Computed values

Q: What does PBE0 give for BeCO3 (space group Ama2, no. 40)?
A: The E_f is -2.01 eV/atom.
Experiment gives BeCO3 (phase not stated) a formation enthalpy of -1024 kJ/mol, or -2.123 eV/atom.

Q: What does r²SCAN give for rock-salt CsF?
A: The density ρ is 4.65 g/cc, the ΔE vs. competing phases is -352 meV per atom and the atomization energy per atom is 3.64 eV/atom.
As measured, it has a density of 4.65 g/cm³ and a cohesive energy of 711 kJ/mol (heats of formation).